First-principles data

A neutral O interstitial in HfTa3C2 (P63/mmc) (48-atom cell) was studied in hybrid DFT (HSE06), where its density of states within about 0.4 eV of the Fermi level equals 0.403 states/eV per atom.
Within r2SCAN+D3(BJ), Ta2Mo2SSe7 (Pm, #6) is found to have a density of states within about 0.4 eV of the Fermi level of 0.492 states/eV per atom.
Within DFT (r2SCAN), Sr2Pd4Zn3In (P-4m2) is found to have a density of states within about 0.4 eV of the Fermi level of 0.362 states/eV per atom.
MgRh3In2 (P-3m1, #164) was studied in r2SCAN+rVV10+SOC, where its density of states within about 0.4 eV of the Fermi level equals 0.278 states/eV per atom.